First-principles data

Within Stillinger-Weber (force field), Cd4ZnS3Se2 (space group R3m) is found to have a bulk modulus of 62 GPa.
SrAl2PtPb (space group I4mm) was studied in hybrid DFT (HSE06), where its bulk modulus equals 71 GPa.